1. hexagonal magnesium diboride: r2SCAN0 Debye temperature (ΘD) 1089 K; vs experimental value: Debye temperature = 965 K (polycrystal, calorimetric)